Formula; Symmetry; Functional; Result
Br5Cs3Na2; Immm; r2SCAN+rVV10; "mh* along b 1.7 m_e; effective mass of holes in the a direction 4.4 m_e; hole effective mass along c 7.3 m_e"
hydrohalite (NaCl·2H2O); -; r2SCAN+rVV10; "hole effective mass along [101] 14 m_e; mh* along b 15 m_e; mh* at 2° from [10−1] 31 m_e"
Li2CuN; Pnma; r²SCAN; "effective mass of holes in the a direction 1.2 m_e; mh* along b 2.2 m_e; hole effective mass along c 4.3 m_e"
F7IrYb; P2_1; r²SCAN; "hole mass 3° off the c-axis 18 m_e; mh* along b 25 m_e"
C13H14ClNO2S2; P2_1; r2SCAN+rVV10; "effective mass of holes in the a direction 6.8 m_e; mh* along b 11 m_e"
RbSn; I4_1/acd; r²SCAN; "hole effective mass in the ab plane 0.80 m_e; hole effective mass along c 0.73 m_e"
alpha-rhodium sesquioxide; -; r²SCAN; "hole effective mass in the ab plane 5.5 m_e; hole effective mass along c 1.6 m_e"
BaInO6Os; P312; r²SCAN; "hole effective mass in the ab plane 2.4 m_e; hole effective mass along c 4.7 m_e"
Cu3GdO8Pb2Sr2; P4/mmm; r²SCAN; hole effective mass in the ab plane 0.41 m_e
Ca3Be2TiSi2As6O20; P-3c1; r²SCAN; "hole effective mass in the ab plane 7.0 m_e; hole effective mass along c 0.85 m_e"
Br6FeIr; P-31c; r2SCAN+U+rVV10; "hole effective mass in the ab plane 3.9 m_e; hole effective mass along c 5.1 m_e"
AgScSrTe3; Cmcm; r2SCAN+rVV10; "effective mass of holes in the a direction 0.19 m_e; hole effective mass along c 0.67 m_e; mh* along b 1.0 m_e"
KBa2CoO4; I4/mmm; r2SCAN+U; "hole effective mass in the ab plane 4.0 m_e; hole effective mass along c 3.5 m_e"
C16H11F3N2O3; P-1; r2SCAN+rVV10; "mh* at 6° from [110] 8.5 m_e; mh* at 22° from [1−11] 26 m_e"
O11PbV6; Cc; r2SCAN+U; "hole effective mass mh* at 2° from the (100) normal 4.5 m_e; mh* along b 15 m_e; hole mass 2° off the c-axis 25 m_e"
F8RaSc2; C2; r²SCAN; "hole effective mass mh* at 6° from the (100) normal 8.1 m_e; mh* along b 20 m_e; hole mass 6° off the c-axis 23 m_e"